Simulation summary

A two-dimensional (2D) nanosheet of Sb2Se2Te was studied in SevenNet-0 (machine-learned potential) (remark: without LO-TO splitting), where its highest zone-center phonon equals 174 cm⁻¹. indium(II) telluride (R3m) (cell parameters taken from InSe) was studied in PBE+D3(BJ) (remark: without LO-TO splitting), where its highest zone-center phonon equals 235 cm⁻¹.